{"compound": "MgLaRhGe2", "space_group": "I-4m2", "method": "LDA", "ΔH_f [eV atom⁻¹]": -0.8}
{"compound": "HgGa2Se2Te2", "space_group": "C2", "method": "PET-OMat-S (machine-learned potential)", "ΔH_f [eV atom⁻¹]": -0.4}
{"compound": "WInO4", "space_group": "Cmmm", "method": "LDA", "ΔH_f [eV atom⁻¹]": -2.2}
{"compound": "InCuSnS3", "space_group": "P21/m", "method": "PBEsol", "ΔH_f [eV atom⁻¹]": -0.4}
{"compound": "BaGa3Al4", "space_group": "P4/mmm", "method": "N12", "ΔH_f [eV atom⁻¹]": -0.2}
{"compound": "VWS4", "space_group": "Amm2", "method": "r²SCAN+rVV10", "remark": "doubtful: it includes the strain energy of another functional's geometry", "ΔH_f [eV atom⁻¹]": -1.0}
{"compound": "Sr5Sb2OTe", "space_group": "P4/mmm", "method": "LDA", "ΔH_f [eV atom⁻¹]": -1.7}
{"compound": "Sc4Cu3", "space_group": "R-3m", "method": "r2SCAN", "ΔH_f [eV atom⁻¹]": -0.2}
{"compound": "ZrWSe2Te2", "space_group": "P2/m", "method": "r²SCAN+rVV10", "ΔH_f [eV atom⁻¹]": -0.7}
{"compound": "K3Hf2ZrTe6", "space_group": "Cm", "method": "MACE-MPA-0 (machine-learned potential)", "ΔH_f [eV atom⁻¹]": -0.9}
{"compound": "MgAgAsO4", "space_group": "Cmcm", "method": "HSE06", "ΔH_f [eV atom⁻¹]": -1.5}
{"compound": "Ru2CoPtNi2Al6", "space_group": "I4mm", "method": "SOGGA11", "ΔH_f [eV atom⁻¹]": -0.7}
{"compound": "Ca2BN2H", "space_group": "R-3m", "method": "PBEsol", "ΔH_f [eV atom⁻¹]": -1.0}
{"compound": "In7N2P5", "space_group": "R3m", "method": "PBEsol", "ΔH_f [eV atom⁻¹]": 0.0}
{"compound": "AgBiOSe", "space_group": "P4/nmm", "method": "LDA", "ΔH_f [eV atom⁻¹]": -0.8}
{"compound": "ZnHgO2", "space_group": "R-3m", "method": "RPA@r²SCAN", "remark": "doubtful: it includes the strain energy of another functional's geometry", "ΔH_f [eV atom⁻¹]": -1.0}
{"compound": "TiPS", "space_group": "Immm", "method": "r2SCAN", "ΔH_f [eV atom⁻¹]": -1.2}
{"compound": "CuGaC4PN3", "space_group": "R3m", "method": "r2SCAN", "ΔH_f [eV atom⁻¹]": 0.4}
{"compound": "Ge2SnTeS3", "space_group": "Cm", "method": "HSE06", "ΔH_f [eV atom⁻¹]": -0.2}
{"compound": "MgAgInAl", "space_group": "Cm", "method": "LDA", "ΔH_f [eV atom⁻¹]": -0.1}
{"compound": "Ta2GaSi", "space_group": "R3m", "method": "r2SCAN", "ΔH_f [eV atom⁻¹]": 0.0}
{"compound": "CaAgBiO4", "space_group": "I-4", "method": "RPA@r²SCAN", "remark": "doubtful: it includes the strain energy of another functional's geometry", "ΔH_f [eV atom⁻¹]": -1.2}
{"compound": "RhPt2Ga2", "space_group": "P-3m1", "method": "HSE06", "ΔH_f [eV atom⁻¹]": -0.7}
{"compound": "KSnH", "space_group": "Ama2", "method": "HSE06", "ΔH_f [eV atom⁻¹]": -0.2}
{"compound": "Ru4NiRh3P4", "space_group": "P-43m", "method": "r2SCAN", "ΔH_f [eV atom⁻¹]": -0.6}
{"compound": "Ti3Zn2Al", "space_group": "Cmmm", "method": "r2SCAN", "ΔH_f [eV atom⁻¹]": -0.3}
{"compound": "Mg3Au2Ag", "space_group": "P4/mmm", "method": "BEEF-vdW", "ΔH_f [eV atom⁻¹]": -0.5}
{"compound": "In2Ga2NSb3", "space_group": "P3m1", "method": "LAK", "remark": "doubtful: it includes the strain energy of another functional's geometry", "ΔH_f [eV atom⁻¹]": 0.0}
{"compound": "AuAlSe2", "space_group": "I-42d", "method": "PET-MAD-S 1.6 (machine-learned potential)", "ΔH_f [eV atom⁻¹]": -0.6}
{"compound": "Ti2Sn3C5", "space_group": "R3m", "method": "r2SCAN", "ΔH_f [eV atom⁻¹]": 0.3}
{"compound": "TbAgTe2", "space_group": "P-421m", "method": "PBEsol", "ΔH_f [eV atom⁻¹]": -0.9}
{"compound": "YMg2SbO6", "space_group": "R3", "method": "r²SCAN+D3(BJ)", "ΔH_f [eV atom⁻¹]": -2.8}